Task: estimate the DFT (PBEsol) result for CdSn$_{4}$Te$_{5}$ (110) (I4, no. 79) (slab thickness = 13.9 Å).
Answer: vacuum work function 4.29 eV

Task: estimate the TM result for the (101) surface of Hf2Ni (I4/mcm) (10.0 Å film).
Answer: vacuum work function 3.75 eV

Q: What does rVV10 give for a 2D sheet of ordered CrTeBr$_{0.5}$I$_{0.5}$ (Pmm2, no. 25) (2-layer-thick film) (remark: doubtful)?
A: The vacuum work function is 5.69 eV.

Task: estimate the DFT-LDA result for LuScO$_{2}$ (11$\bar{2}$0) (R$\bar{3}$m, no. 166) (slab thickness = 5.2 Å).
Answer: vacuum work function 3.13 eV

Q: What does HSE06 hybrid DFT give for the (110) surface of ScPd (Cmcm) (9.4 Å film)?
A: The vacuum work function is 2.71 eV.

Task: estimate the r2SCAN meta-GGA result for the (11-20) surface of PtCu2 (P-3m1) (5.3 Å film).
Answer: vacuum work function 4.72 eV

Task: estimate the HSE06 hybrid DFT result for Y$_{2}$FeCo$_{3}$ (10$\bar{1}$0) (P6$_{3}$/mmc, no. 194) (slab thickness = 8.8 Å) (remark: doubtful: the cells may be in different spin or electronic states, so their differences needn't come from the stated change).
Answer: vacuum work function 2.84 eV

Task: estimate the rev-vdW-DF2 result for La$_{2}$Cu$_{2}$O$_{5}$ (100) (Pbam, no. 55) (slab thickness = 10.8 Å).
Answer: vacuum work function 3.73 eV